Calculated properties

Within GGA-PBEsol, Al1 In3 N1 Sb3 (Amm2, no. 38) (applied [010]–[001] shear of +3%) is found to have an electronic DOS in a window of about ±0.2 eV centered on the Fermi energy of 0.259 states/eV per atom, an E_strained − E_unstrained of 1.616 meV/atom and a shear stress of 0.626 GPa. Al1 Ca1 Pd1 (P4/nmm, no. 129) was studied in HSE06, where its electronic DOS in a window of about ±0.2 eV centered on the Fermi energy equals 0.484 states/eV per atom. Within GGA-PBEsol, Au1 Ba1 Ca2 La1 (P4/mmm, no. 123) is found to have an electronic DOS in a window of about ±0.2 eV centered on the Fermi energy of 1.096 states/eV per atom, a Hill shear modulus of 14.03 GPa, an isotropic Young's modulus in the Voigt–Reuss–Hill (VRH) scheme of 36.11 GPa, a second-order elastic constant C11 of 51.64 GPa, a second-order elastic constant C12 of 11.51 GPa and a second-order elastic constant C13 of 15.48 GPa. SrCuSn3 (I4mm) was studied in rSCAN, where its electronic DOS in a window of about ±0.2 eV centered on the Fermi energy equals 0.267 states/eV per atom. cubic perovskite BaMoO3 (Pm-3m) was studied in v2-sregTM, where its electronic DOS in a window of about ±0.2 eV centered on the Fermi energy equals 0.389 states/eV per atom. Within GGA-PBEsol, Ga3 Pt2 (P-3m1, no. 164) is found to have an electronic DOS in a window of about ±0.2 eV centered on the Fermi energy of 0.236 states/eV per atom. Ba1 Co1 P2 Pt1 (I-4m2, no. 119) was studied in r²SCAN+rVV10, where its electronic DOS in a window of about ±0.2 eV centered on the Fermi energy equals 0.561 states/eV per atom, its near-EF spin polarization equals 15.62 % and its largest atomic spin magnetic moment equals 1.355 μ_B. Lu1 Mg1 Y1 (I4mm, no. 107) (lattice parameters set to MgLaY values) was studied in r²SCAN (remark: doubtful: the average over energy may be far from the value at the Fermi level itself, and can even change the other way), where its electronic DOS in a window of about ±0.2 eV centered on the Fermi energy equals 1.422 states/eV per atom and its Fermi-surface average of vF equals 2.408 10⁵ m/s. AuSbSn (F-43m) was studied in r²SCAN (remark: doubtful), where its electronic DOS in a window of about ±0.2 eV centered on the Fermi energy equals 0.329 states/eV per atom. Ba1 La1 Mg2 (P4/mmm, no. 123) was studied in MS0, where its electronic DOS in a window of about ±0.2 eV centered on the Fermi energy equals 1.054 states/eV per atom and its Fermi-surface average of vF equals 2.954 10⁵ m/s. Within OFR2, Al1 Ir1 Rh1 Zn1 (F-43m, no. 216) is found to have an electronic DOS in a window of about ±0.2 eV centered on the Fermi energy of 0.251 states/eV per atom and a Fermi-surface average of vF of 9.107 10⁵ m/s. Within vdW-DF-cx, Rh1 Ta2 W1 (Fm-3m, no. 225) is found to have an electronic DOS in a window of about ±0.2 eV centered on the Fermi energy of 0.921 states/eV per atom, a Fermi-surface average of vF of 3.618 10⁵ m/s, a Hill shear modulus of 102.9 GPa, an isotropic Young's modulus in the Voigt–Reuss–Hill (VRH) scheme of 273.0 GPa, a second-order elastic constant C11 of 387.4 GPa and a second-order elastic constant C12 of 200.8 GPa. Co2VSi2 (I4/mmm) was studied in vdW-DF3-opt2, where its electronic DOS in a window of about ±0.2 eV centered on the Fermi energy equals 0.711 states/eV per atom. Within mBEEF, Sc2ZrZn (P4/mmm) is found to have an electronic DOS in a window of about ±0.2 eV centered on the Fermi energy of 1.001 states/eV per atom. Within r²SCAN, Ir1 Zr2 (I4/mcm, no. 140) (applied [100]–[001] shear of +1.5%) is found to have an electronic DOS in a window of about ±0.2 eV centered on the Fermi energy of 0.984 states/eV per atom, an E_strained − E_unstrained of 0.615 meV/atom and a shear stress of 0.623 GPa. Within optPBE-vdW, Ce1 Ga6 Pd1 (P4/mmm, no. 123) (remark: doubtful) is found to have an electronic DOS in a window of about ±0.2 eV centered on the Fermi energy of 1.141 states/eV per atom. Ag1 Au2 Zn1 (P4/mmm, no. 123) was studied in r²SCAN, where its electronic DOS in a window of about ±0.2 eV centered on the Fermi energy equals 0.253 states/eV per atom, its Fermi-surface average of vF equals 12.05 10⁵ m/s, its Drude plasma energy ħω_p averaged over directions equals 8.616 eV, its ab-plane unscreened plasma frequency equals 8.952 eV, its Drude plasma energy ħω_p along the c axis equals 7.901 eV and its directionally averaged resistivity–mean free path product equals 9.066 10⁻¹⁶ Ω m². delta-NbNi3 was studied in r²SCAN+rVV10, where its electronic DOS in a window of about ±0.2 eV centered on the Fermi energy equals 0.622 states/eV per atom. Within r²SCAN+SOC, Au1 Sn1 Ti1 Zn1 (Pmmm, no. 47) is found to have an electronic DOS in a window of about ±0.2 eV centered on the Fermi energy of 0.457 states/eV per atom and a Fermi-surface average of vF of 4.728 10⁵ m/s. Within SG4, C3 Hf1 Ta2 (Immm, no. 71) is found to have an electronic DOS in a window of about ±0.2 eV centered on the Fermi energy of 0.273 states/eV per atom. Within HSEsol, Nb1 Pt1 (P4/nmm, no. 129) (lattice parameters set to WPt values) is found to have an electronic DOS in a window of about ±0.2 eV centered on the Fermi energy of 0.437 states/eV per atom and a Fermi-surface average of vF of 6.596 10⁵ m/s. fluorite-type PtIn2 was studied in GGA-PBEsol, where its electronic DOS in a window of about ±0.2 eV centered on the Fermi energy equals 0.378 states/eV per atom and its Fermi-surface average of vF equals 11.42 10⁵ m/s. Ga1 In3 (Pm-3m, no. 221) (lattice parameters set to Mg3Ga values) was studied in optPBE-vdW, where its electronic DOS in a window of about ±0.2 eV centered on the Fermi energy equals 0.452 states/eV per atom and its Fermi-surface average of vF equals 11.63 10⁵ m/s. Co4 Gd1 Mn1 (F-43m, no. 216) was studied in OFR2 (remark: not the ground state), where its electronic DOS in a window of about ±0.2 eV centered on the Fermi energy equals 1.109 states/eV per atom, its near-EF spin polarization equals -78.21 % and its largest atomic spin magnetic moment equals 6.547 μ_B.